At the RPBE level, the (001) surface plane of Cu2V3 (I4/mmm) shows an adsorption energy of H by RPBE of -0.33 eV, an adsorption energy of N by RPBE of -1.01 eV and an adsorption energy of H less that of N by RPBE of 0.68 eV.
According to RPBE, Zr2ScN3 (Immm) has an adsorption energy of H by RPBE of 0.00 eV, an adsorption energy of Cl by RPBE of -2.04 eV and an adsorption energy of H less that of Cl by RPBE of 2.05 eV.
According to RPBE, the (10-12) surface plane of Al2Fe3Ge (P6_3/mmc) has an adsorption energy of H by RPBE of -0.528 eV.
At the RPBE level, the (010) surface plane of Sn2AgAs3 (Cc) (remark: relaxed again to a volume 9% larger than its try's) shows an adsorption energy of H by RPBE of -0.13 eV, an adsorption energy of OH by RPBE of 0.05 eV and an adsorption energy of H less that of OH by RPBE of -0.18 eV.
At the RPBE level, the (010) surface plane of GaCdCuS3 (Cm) shows an adsorption energy of H by RPBE of 0.61 eV.
According to RPBE, the (01-11) surface plane of In2CdPd2 (P-3m1) has an adsorption energy of H by RPBE of 0.00 eV.
At the RPBE level, the (10-14) surface of SrGaSn (P63/mmc) (remark: relaxed again to a volume 8% larger than its try's) shows an adsorption energy of H by RPBE of -0.28 eV, an adsorption energy of OH by RPBE of -1.05 eV and an adsorption energy of H less that of OH by RPBE of 0.77 eV.
At the RPBE level, the (112) surface plane of Ga5Zn3La2 (P-4m2) (slab: large) shows an adsorption energy of H by RPBE of -0.148 eV, an adsorption energy of CO by RPBE of -0.45 eV and an adsorption energy of H less that of CO by RPBE of 0.30 eV.
According to RPBE, the (11-20) surface plane of Ta2MgN3 (P6_3/mcm) has an adsorption energy of H by RPBE of -0.933 eV.
At the RPBE level, YCu4Si2 (Cmmm) shows an adsorption energy of H by RPBE of -0.22 eV.
According to RPBE, the (001) surface plane of Sn5Co2La4 (Amm2) has an adsorption energy of H by RPBE of -0.15 eV, an adsorption energy of OH by RPBE of -1.15 eV and an adsorption energy of H less that of OH by RPBE of 1.00 eV.
According to RPBE, the (010) surface plane of GaMn3V2 (Cmmm) (remark: relaxed again to a volume 8% smaller than its try's) has an adsorption energy of H by RPBE of -0.76 eV, an adsorption energy of OH by RPBE of -1.43 eV and an adsorption energy of H less that of OH by RPBE of 0.66 eV.
At the RPBE level, the (110) surface plane of InTlAc2 (Fm-3m) shows an adsorption energy of H by RPBE of -0.438 eV, an adsorption energy of CO by RPBE of -1.03 eV and an adsorption energy of H less that of CO by RPBE of 0.60 eV.
According to RPBE, the (10-11) surface plane of Ga6Cu11Er2 (R-3m) has an adsorption energy of H by RPBE of -0.30 eV, an adsorption energy of S by RPBE of -1.68 eV and an adsorption energy of H less that of S by RPBE of 1.38 eV.
At the RPBE level, the (010) surface plane of GaBeCuSe3 (Cc) shows an adsorption energy of H by RPBE of 0.58 eV.
At the RPBE level, the (01-12) surface plane of Ti2HfN3 (P-3m1) (slab: large) shows an adsorption energy of H by RPBE of -0.29 eV.
At the RPBE level, the (0001) surface plane of Zn2Pd2Ca3As4 (P-3m1) shows an adsorption energy of H by RPBE of 0.35 eV.
According to RPBE, the (11-20) surface plane of AlZnAsSe (R3m) (remark: relaxed again to a volume 10% larger than its try's) has an adsorption energy of H by RPBE of 0.69 eV.
At the RPBE level, the (001) surface of PbYO (P4/nmm) shows an adsorption energy of H by RPBE of -0.64 eV.
At the RPBE level, ZnZr2N (P6_3/mmc) (slab: large) (remark: −1.31 eV on another face) shows an adsorption energy of H by RPBE of -0.88 eV.
According to RPBE, the (001) surface of Ba2MnO4 (Pnma) (slab: large) (remark: relaxed again into space group P2_1/c, with a volume 10% larger than its try's) has an adsorption energy of H by RPBE of -0.12 eV.
According to RPBE, the (131) surface plane of Ir3RuNb2 (Cmmm) has an adsorption energy of H by RPBE of -0.65 eV, an adsorption energy of N by RPBE of -1.10 eV and an adsorption energy of H less that of N by RPBE of 0.448 eV.
According to RPBE, the (100) surface of BaOsGa3 (Pm-3m) (slab: large) has an adsorption energy of H by RPBE of -0.53 eV.
At the RPBE level, the (100) surface of HgCd3S4 (P-43m) (remark: relaxed again to a volume 9% larger than its try's) shows an adsorption energy of H by RPBE of 0.77 eV.